Simulation summary

crystal & space group & theory & mean distance from the Sb site to its 6 nearest neighbours [Å] \\
\hline
Ba2SbNbO6 & C2/m, no. 12 & r²SCAN & 2.284 \\
LuSbS4 & C2/c, no. 15 & r²SCAN & 2.732 \\
Nb3TaSbN3 & Cm, no. 8 & r²SCAN & 2.954 \\
CaSb2S3O & Cm & GGA-PBEsol & 2.722 \\